DFT (PBEsol) run on Sc2GeSe (space group R-3m) finished: ΔEf = -1.31 eV per atom